DFT results

crystal & space group & method & E$_{hull}$ [meV per atom] & E$_{coh}$ [eV per atom] & ρ [g/cc] & spin-orbit-corrected formation energy per atom [eV per atom] \\
\hline
Ba2IClF2 & P4mm & r2SCAN+rVV10 & 25 & 4.95 & 4.95 & -3.443 \\